Computed values

boron-doped wurtzite Al$_{0.67}$Sc$_{0.33}$N (8.33% of cation sites), -1% biaxially strained (0001) film, disorder represented by a single Al$_{28}$Sc$_{16}$B$_{4}$N$_{48}$ SQS, concerted polarization flip through the flat-layered hexagonal structure; r²SCAN; spontaneous polarization P$_{s}$ (half the switched charge along c): 105.9 μC cm⁻²
w-ZnO:Mg with Mg at 50% of cation sites, filling adjacent (0001) cation layers successively, zero stress, Zn$_{24}$Mg$_{24}$O$_{48}$ supercell, homogeneous polarization switching via the layered hexagonal phase; LDA; spontaneous polarization P$_{s}$ (half the switched charge along c): 81.6 μC cm⁻²
polar orthorhombic (Pca21) Hf0.75Zr0.25O2, stress-free, one quasi-random Hf24Zr8O64 cell, uniform polarization reversal with the polar and spacer layers swapping roles; GGA-PBEsol (remark: not checked against measurements); spontaneous polarization P$_{s}$ (half the switched charge along c): 54.4 μC cm⁻²
scandium-doped wurtzite AlN (25% of cation sites), -3% biaxially strained (0001) film, disorder represented by a single Al$_{36}$Sc$_{12}$N$_{48}$ SQS, concerted polarization flip through the flat-layered hexagonal structure; LDA; spontaneous polarization P$_{s}$ (half the switched charge along c): 135.6 μC cm⁻²
yttrium-doped wurtzite Al$_{0.75}$Sc$_{0.25}$N (12.5% of cation sites), σ = 0, Al$_{30}$Sc$_{12}$Y$_{6}$N$_{48}$ SQS (one configuration), homogeneous P reversal, wurtzite → h-BN-like → inverted wurtzite; r²SCAN; spontaneous polarization P$_{s}$ (half the switched charge along c): 103.9 μC cm⁻²
polar orthorhombic (Pca21) HfO2, (001) film at +3% biaxial strain, uniform polarization reversal with the polar and spacer layers swapping roles; LDA (remark: not checked against measurements); spontaneous polarization P$_{s}$ (half the switched charge along c): 46.7 μC cm⁻²
wurtzite GaN with Sc on 33.3% of the cation sites, (0001) film at -3% biaxial strain, one quasi-random Ga32Sc16N48 cell, uniform polarization reversal through the layered hexagonal structure; LDA; spontaneous polarization P$_{s}$ (half the switched charge along c): 134.2 μC cm⁻²
wurtzite ZnO with Mg on 16.7% of the cation sites, (0001) film at -2% biaxial strain, one quasi-random Zn40Mg8O48 cell, uniform polarization reversal through the layered hexagonal structure; LDA; spontaneous polarization P$_{s}$ (half the switched charge along c): 95.8 μC cm⁻²